Formula, System, Theory, Remark, Result
abstraction Ta(CH3)3Cl2(g) + F(g) → Ta(CH2)(CH3)2Cl2(g) + HF(g), -, collision theory for hard spheres 5 Å across, "not checked against measurements; no saddle was found, and the real rate may be far lower; the pair may be trapped as a complex", decadic logarithm of an upper limit on the reaction rate constant in cm³ per molecule per second at 100 °C in the high-pressure limit -9.3; decadic logarithm of an upper limit on the reaction rate constant in cm³ per molecule per second at 200 °C in the high-pressure limit -9.2; decadic logarithm of an upper limit on the reaction rate constant in cm³ per molecule per second at 300 °C in the high-pressure limit -9.2; decadic logarithm of an upper limit on the reaction rate constant in cm³ per molecule per second at 400 °C in the high-pressure limit -9.2
gas-phase ligand exchange Hf(N(CH3)2)3Cp + AlH3 → HfH(N(CH3)2)2Cp + AlH2(N(CH3)2), -, collision theory for hard spheres 5 Å across, "not checked against measurements; no saddle was found, and the real rate may be far lower; one step's saddle wasn't found in DFT; the pair may be trapped as a complex", decadic logarithm of an upper limit on the reaction rate constant in cm³ per molecule per second at 100 °C in the high-pressure limit -9.4; decadic logarithm of an upper limit on the reaction rate constant in cm³ per molecule per second at 200 °C in the high-pressure limit -9.3; decadic logarithm of an upper limit on the reaction rate constant in cm³ per molecule per second at 300 °C in the high-pressure limit -9.3; decadic logarithm of an upper limit on the reaction rate constant in cm³ per molecule per second at 400 °C in the high-pressure limit -9.3
gas-phase protolysis ScCp2Cl + CH3CH2OH → Sc(CH3CH2O)Cp2 + HCl, -, collision-limit rate theory on PBE0-D3(BJ)//ωB97X-D3(BJ), "the same calculation in ωB97M-V missed its lab check on rates; no saddle was found, and the real rate may be far lower", decadic logarithm of an upper limit on the reaction rate constant in cm³ per molecule per second at 100 °C in the high-pressure limit -18.9; decadic logarithm of an upper limit on the reaction rate constant in cm³ per molecule per second at 200 °C in the high-pressure limit -17.3; decadic logarithm of an upper limit on the reaction rate constant in cm³ per molecule per second at 300 °C in the high-pressure limit -16.2; decadic logarithm of an upper limit on the reaction rate constant in cm³ per molecule per second at 400 °C in the high-pressure limit -15.4
metathesis reaction TaH2Cl3 + BH3 → TaH3Cl2 + BH2Cl in the gas phase, -, collision-limit rate theory on CCSD(T)//ωB97X-D3(BJ), "not checked against measurements; no saddle was found, and the real rate may be far lower; the pair may be trapped as a complex", decadic logarithm of an upper limit on the reaction rate constant in cm³ per molecule per second at 100 °C in the high-pressure limit -15.2; decadic logarithm of an upper limit on the reaction rate constant in cm³ per molecule per second at 200 °C in the high-pressure limit -13.6; decadic logarithm of an upper limit on the reaction rate constant in cm³ per molecule per second at 300 °C in the high-pressure limit -12.6; decadic logarithm of an upper limit on the reaction rate constant in cm³ per molecule per second at 400 °C in the high-pressure limit -11.9
gas-phase ligand exchange ScCp2Cl + AlCl3 → ScCpCl2 + AlCpCl2, -, collision-limit rate theory on PW6B95-D3(BJ)//ωB97X-D3(BJ), "not checked against measurements; no saddle was found, and the real rate may be far lower; the pair may be trapped as a complex", decadic logarithm of an upper limit on the reaction rate constant in cm³ per molecule per second at 100 °C in the high-pressure limit -14.5; decadic logarithm of an upper limit on the reaction rate constant in cm³ per molecule per second at 200 °C in the high-pressure limit -13.1; decadic logarithm of an upper limit on the reaction rate constant in cm³ per molecule per second at 300 °C in the high-pressure limit -12.2; decadic logarithm of an upper limit on the reaction rate constant in cm³ per molecule per second at 400 °C in the high-pressure limit -11.5
protolysis reaction ScBr3(g) + (CH3)3CNH2(g) → Sc((CH3)3CNH)Br2(g) + HBr(g), -, collision-limit rate theory on PW6B95-D3(BJ)//ωB97X-D3(BJ), "the same calculation in ωB97M-V missed its lab check on rates; no saddle was found, and the real rate may be far lower; the pair may be trapped as a complex", decadic logarithm of an upper limit on the reaction rate constant in cm³ per molecule per second at 100 °C in the high-pressure limit -22.3; decadic logarithm of an upper limit on the reaction rate constant in cm³ per molecule per second at 200 °C in the high-pressure limit -19.9; decadic logarithm of an upper limit on the reaction rate constant in cm³ per molecule per second at 300 °C in the high-pressure limit -18.2; decadic logarithm of an upper limit on the reaction rate constant in cm³ per molecule per second at 400 °C in the high-pressure limit -17.1
gas-phase ligand exchange Cu(iPr-amd) + SiH2I2 → CuI + SiH2IN(C(CH3)(NCH(CH3)2))(CH(CH3)2), "iPr-amd: N,N'-diisopropylacetamidinate", collision theory for hard spheres 5 Å across, "not checked against measurements; no saddle was found, and the real rate may be far lower; the pair may be trapped as a complex", decadic logarithm of an upper limit on the reaction rate constant in cm³ per molecule per second at 100 °C in the high-pressure limit -9.7; decadic logarithm of an upper limit on the reaction rate constant in cm³ per molecule per second at 200 °C in the high-pressure limit -9.6; decadic logarithm of an upper limit on the reaction rate constant in cm³ per molecule per second at 300 °C in the high-pressure limit -9.6; decadic logarithm of an upper limit on the reaction rate constant in cm³ per molecule per second at 400 °C in the high-pressure limit -9.6
the gas-phase protolysis Sc(CH3O)Br2 + CH3OH → Sc(CH3O)2Br + HBr, -, collision-limit rate theory on r2SCAN-D4//ωB97X-D3(BJ), "the same calculation in ωB97M-V missed its lab check on rates; no saddle was found, and the real rate may be far lower; the pair may be trapped as a complex", decadic logarithm of an upper limit on the reaction rate constant in cm³ per molecule per second at 100 °C in the high-pressure limit -14.1; decadic logarithm of an upper limit on the reaction rate constant in cm³ per molecule per second at 200 °C in the high-pressure limit -13.2; decadic logarithm of an upper limit on the reaction rate constant in cm³ per molecule per second at 300 °C in the high-pressure limit -12.6; decadic logarithm of an upper limit on the reaction rate constant in cm³ per molecule per second at 400 °C in the high-pressure limit -12.2
gas-phase protolysis NiH(tmeda)Cl + H2 → NiH2(tmeda) + HCl, tmeda: tetramethylethylenediamine, collision-limit rate theory on PW6B95-D3(BJ)//ωB97X-D3(BJ), "the same calculation in ωB97M-V missed its lab check on rates; no saddle was found, and the real rate may be far lower; a ground state's spin is unsure; needs a change of spin, so may be far slower", decadic logarithm of an upper limit on the high-pressure rate constant k_∞ (cm³ molecule⁻¹ s⁻¹) on the triplet potential energy surface at 100 °C -28.6; decadic logarithm of an upper limit on the high-pressure rate constant k_∞ (cm³ molecule⁻¹ s⁻¹) on the triplet potential energy surface at 200 °C -24.5; decadic logarithm of an upper limit on the high-pressure rate constant k_∞ (cm³ molecule⁻¹ s⁻¹) on the triplet potential energy surface at 300 °C -21.8; decadic logarithm of an upper limit on the high-pressure rate constant k_∞ (cm³ molecule⁻¹ s⁻¹) on the triplet potential energy surface at 400 °C -19.9